| crystal | symmetry | theory | result |
|---|---|---|---|
| CdInSbTe | #160 | HSE06+SOC | ratio of a-axis electrical conductivity to relaxation time at 300 K without doping 1.8e-05 ×10¹⁸ per Ω m s; ratio of a-axis electrical conductivity to relaxation time at 600 K without doping 0.011 ×10¹⁸ per Ω m s; ratio of a-axis electrical conductivity to relaxation time at 900 K without doping 0.12 ×10¹⁸ per Ω m s; intrinsic σ/τ along c at 300 K 1e-05 ×10¹⁸ per Ω m s; intrinsic σ/τ along c at 600 K 0.0069 ×10¹⁸ per Ω m s; intrinsic σ/τ along c at 900 K 0.078 ×10¹⁸ per Ω m s |
| Bi₃AsTe₆ | #160 | HSE06+SOC | ratio of a-axis electrical conductivity to relaxation time at 300 K without doping 0.74 ×10¹⁸ per Ω m s; ratio of a-axis electrical conductivity to relaxation time at 600 K without doping 3.2 ×10¹⁸ per Ω m s; ratio of a-axis electrical conductivity to relaxation time at 900 K without doping 6.6 ×10¹⁸ per Ω m s |